Formula & Symmetry & System & Theory & Remark & Result \\
\hline
BiIrO3 & R-3 & - & r²SCAN+rVV10 & - & net spin moment 0.00 μB per atom \\
monoclinic Al3CO2 & P2_1/c & - & r²SCAN+rVV10 & - & density ρ 2.75 g cm⁻³; ΔE vs. competing phases 63 meV per atom; cohesive energy per atom 6.00 eV atom⁻¹ \\
Ba7Ru2Nb9O33 & P2/m & - & a learned potential, on a structure that the potential relaxed and DFT didn't & - & mean atomic volume of the structure optimised with a machine-learned potential and not with DFT 13.53 Å³ per atom; E_f (MLIP energy and geometry, not DFT-relaxed) -2.897 eV atom⁻¹; MLP-predicted formation energy with respect to competing phases for a structure relaxed by the MLP only, without DFT 50 meV per atom \\
hexagonal Zr2Be2SiB & P-62m & - & r2SCAN meta-GGA & - & density ρ 5.02 g cm⁻³; ΔE vs. competing phases 52 meV per atom; cohesive energy per atom 5.66 eV atom⁻¹; N(E_F) 0.28 per eV per atom \\
orthorhombic MnCoGe2 & Pmn2_1 & - & r2SCAN meta-GGA & the magnetic order is undecided & largest atom-resolved magnetic moment 3.84 μ_B; μ_0M_s 0.76 T; magnitude of the spin polarisation of the Fermi-level density of states 55 %; E(lowest non-FM order) − E(FM) 0.0 meV per magnetic atom \\
trigonal Tl2PoTe3 & P-3m1 & start: HSE06 & G₀W₀@HSE06 with spin-orbit coupling & - & G0W0 class margin 0.28 eV; signed inversion gap at the G0W0 level (negative when bands are inverted) 0.28 eV; lasting inversion energy from one-shot GW 0.28 eV \\
cubic ZrTiF6 & Fm-3m & - & r²SCAN+U & - & largest atom-resolved magnetic moment 1.38 μ_B; μ_0M_s 0.00 T; E(lowest non-FM order) − E(FM) -3 meV per magnetic atom \\
tetragonal Mn4Al3Si5 & P4mm & double counting: fixed, bands: r2scan, kelvin: 600 & r²SCAN+DMFT at 600 K with a fixed double counting & - & magnetic-ion share of the DMFT DOS at the gap edge where that share is smaller (0 if gapless or if a wide band sets the gap) 0.00 % \\